Calculated properties

Ba₄AgAs [P2/m, #10] was studied in optB88-vdW+U, where its calculated band gap Eg equals 0.00 eV.
KHCl₂ [R-3m, #166] was studied in HSE06, where its calculated band gap Eg equals 6.61 eV.
TiSnO₄ [Cmmm, #65] was studied in HSE06, where its calculated band gap Eg equals 3.47 eV.
Within WC, BaYSb [P4/nmm] is found to have a calculated band gap Eg of 0.00 eV.